First-principles data

| compound | space group | functional | lowest zone-center optical phonon frequency (negative if imaginary) [cm^-1] |
|---|---|---|---|
| Ag2CuSnS4 | I-4 | SevenNet-l3i5 (machine-learned potential) | 32.69 |